Hg (space group P6/mmm), no spin by r2SCAN+rVV10 => D_calc 13.28 g/cm³, cohesive energy E_c 0.75 eV per atom, DOS(E_F) 0.275 per eV per atom; vs observed: Hg (solid, R-3m): density 14.24 g/cm³ (227 K), cohesive energy 62 kJ/mol (sublimation energy)
Ga3AsO12P2 (space group I-4) by DFT (r2SCAN) => D_calc 3.25 g/cm³, decomposition energy (negative if stable) 12 meV per atom, cohesive energy E_c 4.98 eV per atom
rhenium aluminum silicide Re2AlSi (space group P4mm) by DFT (r2SCAN) => D_calc 12.99 g/cm³, cohesive energy E_c 6.12 eV per atom, DOS(E_F) 0.34 per eV per atom
LuNa4O2F3 (space group R-3m) by DFT (r2SCAN) => D_calc 4.70 g/cm³, decomposition energy (negative if stable) 2 meV per atom, cohesive energy E_c 4.69 eV per atom
Th7Ni3 intermetallic (space group P63mc) by DFT (r2SCAN) => D_calc 11.54 g/cm³, decomposition energy (negative if stable) -3 meV per atom, cohesive energy E_c 5.81 eV per atom, DOS(E_F) 1.08 per eV per atom
zinc vanadium nitride Zn2VN3 (space group Cmc21) by DFT (r2SCAN) => D_calc 5.40 g/cm³, decomposition energy (negative if stable) -125 meV per atom, cohesive energy E_c 4.26 eV per atom
BaRhSn2Sb (space group I4mm) by DFT-PBEsol => D_calc 7.66 g/cm³, DOS(E_F) 0.32 per eV per atom
ordered ReSe0.5S1.5 (space group P-1) by DFT (r2SCAN) => D_calc 7.51 g/cm³, decomposition energy (negative if stable) 13 meV per atom, cohesive energy E_c 5.02 eV per atom
half-Heusler SnPtMg by DFT-PBE => D_calc 8.74 g/cm³, decomposition energy (negative if stable) -24 meV per atom, cohesive energy E_c 4.07 eV per atom, DOS(E_F) 0.44 per eV per atom
IrGe (space group Pnma) by DFT (r2SCAN) => D_calc 14.08 g/cm³, cohesive energy E_c 5.84 eV per atom, DOS(E_F) 0.513 per eV per atom
potassium barium phosphide KBaP (space group P63/mmc) by r2SCAN+rVV10 => D_calc 3.72 g/cm³, decomposition energy (negative if stable) -42 meV per atom, cohesive energy E_c 3.14 eV per atom
TiTc2Al intermetallic (space group Fm-3m) by DFT (r2SCAN) => D_calc 7.83 g/cm³, cohesive energy E_c 5.61 eV per atom, DOS(E_F) 1.188 per eV per atom
ZrAu2Zn intermetallic (space group P4/mmm) by DFT (r2SCAN) => D_calc 13.02 g/cm³, cohesive energy E_c 3.95 eV per atom
strontium arsenide Sr2As (space group R-3m) by DFT (r2SCAN) => D_calc 3.07 g/cm³, decomposition energy (negative if stable) 74 meV per atom, DOS(E_F) 0.50 per eV per atom
lanthanum iridium germanide La3Ir4Ge13 (space group Pm-3n) by DFT (r2SCAN) => D_calc 9.20 g/cm³, decomposition energy (negative if stable) 105 meV per atom, cohesive energy E_c 5.05 eV per atom, DOS(E_F) 0.37 per eV per atom
barium niobium oxide Ba5Nb8O18 (space group P4/mmm) by DFT (r2SCAN) => D_calc 6.77 g/cm³, decomposition energy (negative if stable) 3 meV per atom, cohesive energy E_c 6.60 eV per atom, DOS(E_F) 0.21 per eV per atom